DFT-PBEsol gives Heusler MnFe2Ge a density of states within about 0.2 eV of the Fermi level of 1.010 states/eV per atom, a mean Fermi velocity of 1.406 10⁵ m/s, a spin polarisation near the Fermi level of 94.65 % and a largest spin moment on one atom of 2.519 μB.